DFT results

Formula	Symmetry	System	Functional	Calculated band gap [eV]
BiTlF₆	Fm3̄m	under uniaxial strain of +2.4% in the [001] direction	HSE06	3.37
Mn₅ZnGa₄	P4/mmm	+2.4% (001) biaxial strain, out-of-plane dimension fixed	PBEsol+DMFT	0.00
CaBi2SnO6	R3	-	LDA	2.89
RhTeBr	P3m1	-	PBEsol+DMFT	0.83